Simulation summary

Calculations on a neutral In-on-Hf antisite in Hf₂In₄Ga (P4/mbm, tetragonal) (28-atom cell) with DFT-r2SCAN yield a reflectance at 589 nm of 58.46 %, a refractive index at 589 nm of 3.692, an extinction coefficient at 589 nm of 3.679, a refractive index at 193 nm of 0.838 and an extinction coefficient at 193 nm of 2.458.
With DFT-PBEsol, we obtain for ordered Mg₀.₅Cd₀.₅Te (P4/mmm, tetragonal) a reflectance at 589 nm of 39.59 %, a refractive index at 589 nm of 4.283 and an extinction coefficient at 589 nm of 0.669.
With DFT-PBEsol, we obtain for a substitutional Sb impurity at the Bi site in BaInBi₄ (F-43m, cubic) (25% Sb) a reflectance at 589 nm of 68.79 %, a refractive index at 589 nm of 2.364, an extinction coefficient at 589 nm of 4.356, a refractive index at 193 nm of 0.595 and an extinction coefficient at 193 nm of 1.904.
Calculations on AlB2-type YB₂ (P6/mmm, hexagonal) with mBEEF yield a reflectance at 589 nm of 32.61 %, a refractive index at 589 nm of 2.799, an extinction coefficient at 589 nm of 1.478, a refractive index at 193 nm of 2.456 and an extinction coefficient at 193 nm of 1.507.
Calculations on Sr₂TaNbO₆ (Fm-3m, cubic) with mBEEF yield a reflectance at 589 nm of 57.87 %, a refractive index at 589 nm of 0.268, an extinction coefficient at 589 nm of 0.968, a refractive index at 193 nm of 2.472 and an extinction coefficient at 193 nm of 0.953.
With HSE06+BSE, we obtain for Ba₃SiS₅ (P-43m, cubic) a reflectance at 589 nm of 16.72 % and a refractive index at 589 nm of 2.384.
As measured, ZnSe (F-43m) has a refractive index of 2.4 (mean value). With optB88-vdW, we obtain for ZnSe (Fm-3m, cubic) a reflectance at 589 nm of 34.91 %, a refractive index at 589 nm of 3.845, an extinction coefficient at 589 nm of 0.397, a refractive index at 193 nm of 1.017 and an extinction coefficient at 193 nm of 2.131.
With DFT-r2SCAN, we obtain for FeNiRh4S8 (F-43m) a reflectance at 589 nm of 44.42 %, a refractive index at 589 nm of 3.369, an extinction coefficient at 589 nm of 2.271, a refractive index at 193 nm of 1.641 and an extinction coefficient at 193 nm of 1.667.
With DFT-PBEsol, we obtain for Ge₄SeTeS₂ (Pm, monoclinic) (remark: doubtful) a reflectance at 589 nm of 64.89 %, a refractive index at 589 nm of 3.830 and an extinction coefficient at 589 nm of 4.506.
With DFT-r2SCAN, we obtain for Rh3NiAl4 (P4/mmm) a reflectance at 589 nm of 47.63 %, a refractive index at 589 nm of 2.515, an extinction coefficient at 589 nm of 2.619, a refractive index at 193 nm of 2.350 and an extinction coefficient at 193 nm of 1.741.
With SCAN, we obtain for BePb3S4 (P-43m) a reflectance at 589 nm of 30.57 %, a refractive index at 589 nm of 2.963, an extinction coefficient at 589 nm of 1.168, a refractive index at 193 nm of 1.144 and an extinction coefficient at 193 nm of 1.771.
Calculations on Ba₂SnTeS₆ (Pmn2₁, orthorhombic) with DFT-HSE06 (remark: doubtful: the result may have an error that comes from the set-up or the analysis) yield a reflectance at 589 nm of 35.33 %, a refractive index at 589 nm of 3.800, an extinction coefficient at 589 nm of 0.683, a refractive index at 193 nm of 1.903 and an extinction coefficient at 193 nm of 2.154.
Calculations on V₄AgAuS₈ (Cm, monoclinic) with DFT-PBEsol yield a reflectance at 589 nm of 41.29 %, a refractive index at 589 nm of 3.811, a refractive index at 193 nm of 1.408 and an extinction coefficient at 193 nm of 1.919.
Calculations on ordered Zr₀.₅Ti₂.₅O₄ (Cmmm, orthorhombic) with DFT-r2SCAN yield a reflectance at 589 nm of 80.87 %, a refractive index at 589 nm of 0.563, an extinction coefficient at 589 nm of 3.053, a refractive index at 193 nm of 2.213 and an extinction coefficient at 193 nm of 0.455.
With DFT-PBEsol, we obtain for a substitutional Ga impurity at the Si site in GeSiN₂O (Cc, monoclinic) (25% Ga) a reflectance at 589 nm of 8.822 %, a refractive index at 589 nm of 1.835, an extinction coefficient at 589 nm of 0.116, a refractive index at 193 nm of 2.253 and an extinction coefficient at 193 nm of 0.663.
With revTPSS, we obtain for a substitutional Hf impurity at the Zr site in ZrVB₄ (P6/mmm, hexagonal) (1 in 4) a reflectance at 589 nm of 51.34 %, a refractive index at 589 nm of 2.676, an extinction coefficient at 589 nm of 2.913, a refractive index at 193 nm of 2.213 and an extinction coefficient at 193 nm of 1.676.